First-principles data

HSE06 gives the Si(111)/SiO2 interface (model A, ε = -1.0%) with Si hopping via O-Si⁴⁺-O around site 28 (θ(Si-O-Si) = 148°, 127°) an E_f (relative to the atom in c-Si) of 3.16 eV and a migration energy barrier of 1.90 eV.
PET-MAD (a learned potential) gives P hopping along Si²⁺-O-Si³⁺ at a Si(001)/SiO2 interface, model B (across 24: Si-O-Si 152°) at -6.0% strain an E_f (relative to the atom in c-Si) of 4.10 eV and a migration energy barrier of 1.43 eV.